Q: What does HSE06 give for potassium thallium vanadium selenide (K₂TlVSe₄) (space group I4̄2m) (-2% strain applied along the [001] axis) (remark: without LO-TO splitting)?
A: The ω_max(Γ) is 384 cm⁻¹.

Q: What does HSEsol give for magnesium mercury zinc oxide (Mg₂HgZn₂O₅) (space group R3m) (pressure: 6 GPa)?
A: The calculated band gap is 1.13 eV.